DFT results

r2SCAN with half a core hole gives an O atom (of a hydroxyl; neighbours In at 2.13 Å (which has 6 O), In at 2.13 Å (5 O); H at 0.972 Å; 0.97 Å from the defect) at interstitial H (charge +1; as a hydroxyl; nearest metals In at 2.6 Å, In at 2.7 Å, Zn at 2.8 Å, Zn at 3.0 Å and In at 3.1 Å) in amorphous InGaZnO4 with a low mass density of 5.53 g cm⁻³ (1 eV line broadening, absolute energy scale set by the measured peak of ZnO) (remark: such values missed their lab check; a learned potential made the glass) an O K-edge XANES onset energy at σ = 0.25 Mb of 533.73 eV, an O K-edge XAS intensity-weighted average energy (IWAE, 528–548 eV) of 539.72 eV, an O K-edge XANES peak energy (peak 1 of 2) of 535.9 eV and a hν at the 2nd of 2 O K-edge absorption maxima of 538.5 eV.
r2SCAN with a full core hole gives an O atom (neighbours Zn at 2.03 Å (which has 4 O), Zn at 2.10 Å (5 O), In at 2.10 Å (5 O), In at 2.10 Å (6 O)) in amorphous InZnO_x (In/Zn = 2/1) (melt-quench model no. 1, without defects, 1 eV smearing, energy calibration from the experimental ZnO peak position) (remark: such values missed their lab check; a learned potential made the glass) an O K-edge XANES onset energy at σ = 0.25 Mb of 531.29 eV, an O K-edge XAS intensity-weighted average energy (IWAE, 528–548 eV) of 538.69 eV, an O K-edge XANES peak energy (peak 1 of 4) of 533.1 eV, a hν at the 2nd of 4 O K-edge absorption maxima of 538.0 eV, a position of the 3rd of 4 oxygen K-edge X-ray absorption peaks of 541.1 eV and an O K-edge NEXAFS peak position (4th of 4) of 544.2 eV.